| formula | symmetry | system | theory | remark | result |
|---|---|---|---|---|---|
| NiFe5 | P4/mmm | - | PET-OMat-S (machine-learned potential) | not the ground state | c11 297.5 GPa; c12 34.21 GPa; c13 106.1 GPa; c33 203.5 GPa; c44 55.56 GPa |
| Mg2Zn4Se4TeS | Cm | - | PET-MAD-S 1.6 (machine-learned potential) | without LO-TO splitting | ω_max(Γ) 338 cm-1 |
| Li3In | Fm-3m | at 3 GPa | DFT (LDA) | - | N(E) within ~0.2 eV of E_F 0.361 states/eV per atom; ⟨v_F⟩ 8.911 10⁵ m/s |
| HfSn2O6 | P-31m | on the lattice of HfPt2O6 | DFT (r2SCAN) | without LO-TO splitting | ω_max(Γ) 790 cm-1 |
| Al3GaN2P2 | P3m1 | ε_biax = +3% in the (0001) plane | DFT (PBEsol) | - | V/N 15.9 A^3/atom |
| Al2RhRu2Ti | P4mm | - | revTPSS | - | V/N 13.6 A^3/atom |
| Li3Na3H4At2 | C222 | - | PET-MAD-S 1.6 (machine-learned potential) | - | bulk modulus B_0 21 GPa |
| Ti2SSeTe2 | Pm | in the Hf2SSeTe2 lattice | rVV10 | without LO-TO splitting | ω_max(Γ) 284 cm-1 |